PBE0-D3(BJ)/SMD//B3LYP-D4 predicts that the aqueous cleavage of the Sn-O bond of Sn(CH3)(OH)2-OSn(OH)2CH3 (a cluster model of a tin-oxo resist) by HO2⁻ (keeping its O-O bond) (3 further explicit waters, etchant at 1 mol/L, a path on which the metal first binds the new group) (remark: this method missed its lab check; rough, as its top isn't a saddle; the metal has fewer neighbors than in many solids, so may react far more easily than its film; the metal may hold too few waters; ωB97M-V's barriers on metals are below measured ones; forms with a further bridge, which can be much lower, were left out) has a maximum Gibbs energy rise from the reactants or any minimum to a later transition state at 25 °C of 30.9 kJ mol⁻¹ and a log10 of the per-bond transition state theory rate in s⁻¹ at 25 °C in 1 M etchant of 7.4.

r²SCAN-D4/SMD//B3LYP-D4 predicts that the aqueous Si(OH)3-SiH3 + H2O reaction assisted by HF (Si–Si cleavage in a cluster model of silicon) (3 further explicit waters, etchant at 1 mol/L, an alternative to the lowest path found, associative path) (remark: this method missed its lab check; a structure keeps a stray imaginary mode) has a maximum Gibbs energy rise from the reactants or any minimum to a later transition state at 25 °C of 101.8 kJ mol⁻¹.

PBE0-D3(BJ)/SMD//B3LYP-D4 predicts that NH3 attack on a Ti(OH)3-OTi(OH)3 cluster representing TiO2 with Ti–O bond rupture in aqueous medium (3 further explicit waters, etchant at 1 mol/L, an alternative to the lowest path found, a path on which the metal first binds the new group) (remark: this method missed its lab check; the metal has fewer neighbors than in many solids, so may react far more easily than its film; the metal may hold too few waters; ωB97M-V's barriers on metals are below measured ones; forms with a further bridge, which can be much lower, were left out) has a maximum Gibbs energy rise from the reactants or any minimum to a later transition state at 25 °C of 69.1 kJ mol⁻¹.

PBE0-D3(BJ)/SMD//B3LYP-D4 gives the aqueous oxidation of the Ge-Si bond of GeH2(SiH3)-SiH3 (a cluster model of SiGe) by H2O2 with HF (3 further explicit waters, etchant at 1 mol/L, its parts already together, one-step oxidation) (remark: this method missed its lab check; ωB97M-V's barriers for Ge and SiGe are far above those from measured etch rates) a maximum Gibbs energy rise from the reactants or any minimum to a later transition state at 25 °C of 110.1 kJ mol⁻¹ and a log10 of the pseudo-first-order Eyring rate constant per bond in s⁻¹ at 25 °C and 1 mol/L preassociated etchant of -6.5.

ωB97M-V/C-PCM//B3LYP-D4 predicts that the aqueous cleavage of the Si-N bond of Si(OH)2-NH in the ring Si(OH)2NH(SiH2NH) (a cluster model of silicon nitride) by water (3 further explicit waters, in pure water, associative path) (remark: this method missed its lab check; ωB97M-V's Si-N barriers are far below those from measured etch rates) has a maximum Gibbs energy rise from the reactants or any minimum to a later transition state at 25 °C of 46.3 kJ mol⁻¹ and a lg(k/s⁻¹) per bond from Eyring theory in pure H2O at 25 °C of 4.7.

ωB97M-V/SMD//B3LYP-D4 predicts that the aqueous cleavage of the Ge-H bond of Ge(SiH3)(OH)2-H (a cluster model of SiGe) by water (3 further explicit waters, in pure water, associative path) (remark: this method missed its lab check; ωB97M-V's barriers for Ge and SiGe are far above those from measured etch rates) has a maximum Gibbs energy rise from the reactants or any minimum to a later transition state at 25 °C of 141.9 kJ mol⁻¹ and a lg(k/s⁻¹) per bond from Eyring theory in pure H2O at 25 °C of -12.1.

LC-ωPBE-D3(BJ)/SMD//B3LYP-D4 gives the Si(GeH3)2(OH)-SiH3/HF2⁻ etch reaction (SiGe cluster model, Si-Si bond breaking, aqueous) (3 further explicit waters, etchant at 1 mol/L, associative path) (remark: this method missed its lab check) a maximum Gibbs energy rise from the reactants or any minimum to a later transition state at 25 °C of 96.7 kJ mol⁻¹ and a log10 of the per-bond transition state theory rate in s⁻¹ at 25 °C in 1 M etchant of -4.2.

ωB97M-V/SMD//B3LYP-D4 gives the aqueous oxidation of the Ge-H bond of Ge(SiH3)(OH)2-H (a cluster model of SiGe) by HO2⁻ (3 further explicit waters, etchant at 1 mol/L, an alternative to the lowest path found, multistep oxidation) (remark: this method missed its lab check; probably too high, as this functional overestimates saddles with a long O-O bond; ωB97M-V's barriers for Ge and SiGe are far above those from measured etch rates) a maximum Gibbs energy rise from the reactants or any minimum to a later transition state at 25 °C of 104.1 kJ mol⁻¹.

ωB97M-V/SMD//B3LYP-D4 gives the aqueous cleavage of the Si-Si bond of Si(OH)3-SiH3 (a cluster model of silicon) by NH3 (3 further explicit waters, etchant at 1 mol/L, an alternative to the lowest path found, associative path) (remark: this method missed its lab check) a maximum Gibbs energy rise from the reactants or any minimum to a later transition state at 25 °C of 95.4 kJ mol⁻¹.

ωB97M-V/C-PCM//B3LYP-D4 predicts that the aqueous oxidation of the Ge-H bond of Ge(GeH3)3-H (a cluster model of germanium) by HO2⁻ (3 further explicit waters, etchant at 1 mol/L, one-step oxidation) (remark: this method missed its lab check; probably too high, as this functional overestimates saddles with a long O-O bond; ωB97M-V's barriers for Ge and SiGe are far above those from measured etch rates) has a maximum Gibbs energy rise from the reactants or any minimum to a later transition state at 25 °C of 135.3 kJ mol⁻¹ and a log10 of the per-bond transition state theory rate in s⁻¹ at 25 °C in 1 M etchant of -10.9.

LC-ωPBE-D3(BJ)/SMD//B3LYP-D4 gives the aqueous cleavage of the Si-O bond of Si(OH)3-OSi(OH)3 (a cluster model of SiO2) by OH⁻ (4 further explicit waters, etchant at 1 mol/L, associative path) (remark: this method missed its lab check) a maximum Gibbs energy rise from the reactants or any minimum to a later transition state at 25 °C of 64.8 kJ mol⁻¹ and a log10 of the per-bond transition state theory rate in s⁻¹ at 25 °C in 1 M etchant of 1.4.

ωB97M-V/SMD//B3LYP-D4 predicts that the reaction of the HF2⁻ anion with Si(OSiH3)2(OH)–OSiH3 (model compound for SiO2) that cleaves the Si–O linkage in water (3 further explicit waters, etchant at 1 mol/L, associative path) (remark: this method missed its lab check) has a maximum Gibbs energy rise from the reactants or any minimum to a later transition state at 25 °C of 44.5 kJ mol⁻¹, a log10 of the per-bond transition state theory rate in s⁻¹ at 25 °C in 1 M etchant of 5.0 and an Eyring log(k2/M⁻¹ s⁻¹) per bond at 25 °C and infinite dilution of 5.0.

ωB97M-V/C-PCM//B3LYP-D4 predicts that the aqueous cleavage of the Si-Si bond of Si(OH)3-SiH3 (a cluster model of silicon) by F⁻ (1 further explicit water, etchant at 1 mol/L, associative path) (remark: this method missed its lab check; with so few waters the separated reactants lie too high, so the etchant seems too reactive) has a maximum Gibbs energy rise from the reactants or any minimum to a later transition state at 25 °C of 19.7 kJ mol⁻¹ and a log10 of the per-bond transition state theory rate in s⁻¹ at 25 °C in 1 M etchant of 9.3.

ωB97M-V/C-PCM//B3LYP-D4 predicts that H3PO4-facilitated water attack on cluster-modeled SiO2 (SiF3-OSi(OH)3) with Si-O bond rupture in an aqueous medium (3 further explicit waters, etchant at 1 mol/L, associative path) (remark: this method missed its lab check) has a maximum Gibbs energy rise from the reactants or any minimum to a later transition state at 25 °C of 48.9 kJ mol⁻¹ and a log10 of the per-bond transition state theory rate in s⁻¹ at 25 °C in 1 M etchant of 4.2.

r²SCAN-D4/SMD//B3LYP-D4 predicts that HF attack on a Si(OSiH3)F2-OSiH3 cluster representing SiO2 with Si–O bond rupture in aqueous medium (1 further explicit water, etchant at 1 mol/L, associative path) (remark: this method missed its lab check) has a maximum Gibbs energy rise from the reactants or any minimum to a later transition state at 25 °C of 44.6 kJ mol⁻¹ and a log10 of the per-bond transition state theory rate in s⁻¹ at 25 °C in 1 M etchant of 5.0.

ωB97M-V/SMD//B3LYP-D4 predicts that the wet-etch step in which aqueous F⁻ breaks the In-N bond of the InN cluster model In(OH)2(H2O)-NHIn(OH)2(H2O) (3 further explicit waters, etchant at 1 mol/L, a path on which the metal first binds the new group) (remark: this method missed its lab check; the metal has fewer neighbors than in many solids, so may react far more easily than its film; the metal may hold too few waters; ωB97M-V's barriers on metals are below measured ones; forms with a further bridge, which can be much lower, were left out) has a maximum Gibbs energy rise from the reactants or any minimum to a later transition state at 25 °C of 71.2 kJ mol⁻¹ and a log10 of the per-bond transition state theory rate in s⁻¹ at 25 °C in 1 M etchant of 0.3.

ωB97M-V/SMD//B3LYP-D4 predicts that the Si-N cleavage reaction in the SiN_x wet etch by aqueous H3PO4 (model cluster Si(NH2)3-N(SiH3)2) (3 further explicit waters, etchant at 1 mol/L, an alternative to the lowest path found, associative path) (remark: this method missed its lab check; rough, as a constrained structure stands in for a saddle; ωB97M-V's Si-N barriers are far below those from measured etch rates) has a maximum Gibbs energy rise from the reactants or any minimum to a later transition state at 25 °C of 73.1 kJ mol⁻¹.

r²SCAN-D4/SMD//B3LYP-D4 gives the aqueous cleavage of the Si-Si bond of Si(OH)3-SiH3 (a cluster model of silicon) by water (6 further explicit waters, in pure water, associative path) (remark: this method missed its lab check) a maximum Gibbs energy rise from the reactants or any minimum to a later transition state at 25 °C of 82.0 kJ mol⁻¹ and a lg(k/s⁻¹) per bond from Eyring theory in pure H2O at 25 °C of -1.6.

r²SCAN-D4/SMD//B3LYP-D4 gives the aqueous cleavage of the Si-N bond of Si(NHSiH3)F2-NHSiH3 (a cluster model of silicon nitride) by acid hydrolysis with H3O⁺ (3 further explicit waters, etchant at 1 mol/L, an alternative to the lowest path found, associative path) (remark: this method missed its lab check; ωB97M-V's Si-N barriers are far below those from measured etch rates) a maximum Gibbs energy rise from the reactants or any minimum to a later transition state at 25 °C of 58.1 kJ mol⁻¹.

DLPNO-CCSD(T)/CBS//B3LYP-D4 plus ωB97M-V/SMD solvation gives the aqueous oxidation of the Si-C bond of SiF3-CH3 (a cluster model of a low-k organosilicate) by H2O2 (3 further explicit waters, etchant at 1 mol/L, multistep oxidation) (remark: this method missed its lab check) a maximum Gibbs energy rise from the reactants or any minimum to a later transition state at 25 °C of 135.4 kJ mol⁻¹ and a log10 of the per-bond transition state theory rate in s⁻¹ at 25 °C in 1 M etchant of -10.9.

DLPNO-CCSD(T)/CBS//B3LYP-D4 plus ωB97M-V/SMD solvation gives the aqueous cleavage of the Si-H bond of Si(SiH3)(NH2)(OH)-H (a cluster model of silicon with nitrogen) by HF (3 further explicit waters, etchant at 1 mol/L, an alternative to the lowest path found, associative path) (remark: this method missed its lab check) a maximum Gibbs energy rise from the reactants or any minimum to a later transition state at 25 °C of 110.9 kJ mol⁻¹.

PBE0-D3(BJ)/SMD//B3LYP-D4 gives the aqueous cleavage of the Si-N bond of Si(OH)3-NH2 (a cluster model of silicon nitride) by water (helped by acetic acid) (3 further explicit waters, etchant at 1 mol/L, associative path) (remark: this method missed its lab check; ωB97M-V's Si-N barriers are far below those from measured etch rates) a maximum Gibbs energy rise from the reactants or any minimum to a later transition state at 25 °C of 22.4 kJ mol⁻¹ and a log10 of the per-bond transition state theory rate in s⁻¹ at 25 °C in 1 M etchant of 8.9.

PBE0-D3(BJ)/SMD//B3LYP-D4 gives the aqueous cleavage of the Si-O bond of Si(OSiH3)3-OH (a cluster model of SiO2) by F⁻ with NH4⁺ (3 further explicit waters, etchant at 1 mol/L, its parts already together, an alternative to the lowest path found, associative path) (remark: this method missed its lab check) a maximum Gibbs energy rise from the reactants or any minimum to a later transition state at 25 °C of 78.8 kJ mol⁻¹.

ωB97M-V/SMD//B3LYP-D4 gives the Si-N cleavage reaction in the SiN_x wet etch by aqueous H2SO4 (model cluster SiF3-NHSiH3) (3 further explicit waters, etchant at 1 mol/L, its parts already together, associative path) (remark: this method missed its lab check; rough, as its top isn't a saddle; ωB97M-V's Si-N barriers are far below those from measured etch rates) an overall free-energy barrier ΔG‡ (25 °C, largest climb from the reactants or any earlier minimum, even an off-pathway one) of 46.9 kJ mol⁻¹ and a log10 of the pseudo-first-order Eyring rate constant per bond in s⁻¹ at 25 °C and 1 mol/L preassociated etchant of 4.6.